DFT results

Task: estimate the DFT-LDA result for a neutral Si antisite on the Ge site in ordered Ge₀.₁₂₅Si₀.₈₇₅ (space group R3) (32-atom cell).
Answer: electronic density of states near the Fermi level (within about 0.4 eV) 0.132 states/eV per atom

Task: estimate the GGA-PBEsol result for ordered Sn₀.₅Ge₀.₂₅Si₀.₂₅ (space group R3̄m).
Answer: cell length a 4.259 Å and cell length c 42.38 Å